First-principles data

Crystal  Space group  Theory  Remark  Energy of formation [eV per atom]
monoclinic Cd₅ZnS₃Te₃  Cm, monoclinic  hybrid DFT (HSE06)  -  -0.65
Pd2NiSn4  C2/m  DFT (r2SCAN)  -  -0.30
Ca2RuPdZn  Imm2  SOGGA11  -  -0.24
orthorhombic LiGaSnSe₄  Aem2, orthorhombic  vdW-DF-cx  doubtful: it includes the strain energy of another functional's geometry  -0.58
trigonal ZnZrF₆  P3̄1c, trigonal  WC  doubtful: it includes the strain energy of another functional's geometry  -3.18
cubic SrMgZrVO₆  F4̄3m, cubic  DFT (LDA)  doubtful: it includes the strain energy of another functional's geometry  -3.04
MgPbZn2Te4  Amm2  LAK  doubtful: it includes the strain energy of another functional's geometry  -0.54
triclinic BaBiS₃  P1̄, triclinic  DFT (PBEsol)  -  -0.97